| Crystal | Space group | Case | Functional | Remark | Result |
|---|---|---|---|---|---|
| amorphous 1:3:2 indium-gallium-zinc oxide | - | O atom (neighbours Ga at 1.85 Å (which has 4 O), Ga at 1.86 Å (4 O), In at 2.30 Å (6 O); 2.38 Å from the defect) at an O vacancy (charge 0; the missing O was bonded to 1 In and 3 Ga; nearest metals Ga at 1.4 Å, Ga at 1.5 Å, Ga at 2.4 Å, In at 2.4 Å and Ga at 3.2 Å), spectrum broadened by 1 eV, photon energies calibrated using the experimental ZnO peak | r2SCAN with a full core hole | not checked against measurements; a learned potential made the glass | peak cross-section of the O K-edge absorption (1st of 4 peaks) 1.17 Mb; peak cross-section of the O K-edge absorption (2nd of 4 peaks) 1.01 Mb; peak cross-section of the O K-edge absorption (3rd of 4 peaks) 0.69 Mb; peak cross-section of the O K-edge absorption (4th of 4 peaks) 0.38 Mb |
| CuAu-ordered GaAlAs2 | P-4m2 | Cd_Ga, ordered alloy | DFT (r2SCAN) | - | Bader charge of the Cd atom (defect charge -1) 0.53 e |